Crystal, Symmetry, Theory, Main component Vzz of the EFG tensor at Pd [×10²¹ V/m²], EFG asymmetry parameter η at the Pd site, abs(CQ) for Pd [MHz], Position of the highest-frequency peak in the palladium NQR spectrum [MHz]
Ir₂PdAl₃, No. 123, r2SCAN, 1.93, 0.00, 30.8, 9.24